DFT results

Within r²SCAN, the 193Ir Mössbauer effect in NbIr2Ba3O9 (P63/mmc, hexagonal) is found to have a quadrupole splitting (Ir) of 3.43 mm/s, a field gradient Vzz (Ir) of 22.2 ×10²¹ V/m² and a field gradient's asymmetry (Ir) of 0.03.

The 197Au Mössbauer effect in Zn4AuPt3La2 (P-4m2, tetragonal) was studied in r²SCAN, where its quadrupole splitting (Au) equals 1.30 mm/s, its field gradient Vzz (Au) equals 12.2 ×10²¹ V/m² and its field gradient's asymmetry (Au) equals 0.00.

Within r2SCAN+rVV10, the 197Au Mössbauer spectrum of BaAuSb (P-6m2) is found to have a quadrupole splitting (Au) of 4.73 mm/s, a field gradient Vzz (Au) of 44.6 ×10²¹ V/m² and a field gradient's asymmetry (Au) of 0.00.

Within r²SCAN, the 193Ir Mössbauer effect in Zn3IrSc3Ge2 (P-62m, hexagonal) is found to have a quadrupole splitting (Ir) of 0.58 mm/s, a field gradient Vzz (Ir) of 3.76 ×10²¹ V/m² and a field gradient's asymmetry (Ir) of 0.00.

The 193Ir Mössbauer effect in IrNiCrV (Pmmm, orthorhombic) was studied in r²SCAN, where its quadrupole splitting (Ir) equals -0.80 mm/s, its field gradient Vzz (Ir) equals -4.98 ×10²¹ V/m² and its field gradient's asymmetry (Ir) equals 0.48.

Within r²SCAN, the 197Au Mössbauer spectrum of Sc5Au3 (P63/mcm) is found to have a quadrupole splitting (Au) of 1.64 mm/s, a field gradient Vzz (Au) of 14.8 ×10²¹ V/m² and a field gradient's asymmetry (Au) of 0.55.

Within r²SCAN, the 197Au Mössbauer effect in Au2LaBa (P4/mmm, tetragonal) is found to have a quadrupole splitting (Au) of -0.97 mm/s, a field gradient Vzz (Au) of -9.16 ×10²¹ V/m² and a field gradient's asymmetry (Au) of 0.00.

The 193Ir Mössbauer spectrum of Ru5Ir (Cm) was studied in r²SCAN, where its quadrupole splitting (Ir) equals -0.32 mm/s, its field gradient Vzz (Ir) equals -2.07 ×10²¹ V/m² and its field gradient's asymmetry (Ir) equals 0.12.

The 197Au Mössbauer effect in AlAuSr (P213, cubic) was studied in r²SCAN, where its quadrupole splitting (Au) equals 3.64 mm/s, its field gradient Vzz (Au) equals 34.3 ×10²¹ V/m² and its field gradient's asymmetry (Au) equals 0.00.

The 193Ir Mössbauer effect in IrLa2Ge3 (Fmmm, orthorhombic) was studied in r²SCAN, where its quadrupole splitting (Ir) equals 5.20 mm/s, its field gradient Vzz (Ir) equals 33.6 ×10²¹ V/m² and its field gradient's asymmetry (Ir) equals 0.11.

The 197Au Mössbauer effect in Bi2AuPd5 (Pmma, orthorhombic) was studied in r²SCAN, where its quadrupole splitting (Au) equals 0.17 mm/s, its field gradient Vzz (Au) equals 1.60 ×10²¹ V/m² and its field gradient's asymmetry (Au) equals 0.28.

The 193Ir Mössbauer effect in PtIrGe2 (Pmc21, orthorhombic) was studied in r²SCAN, where its quadrupole splitting (Ir) equals 2.14 mm/s, its field gradient Vzz (Ir) equals 13.2 ×10²¹ V/m² and its field gradient's asymmetry (Ir) equals 0.55.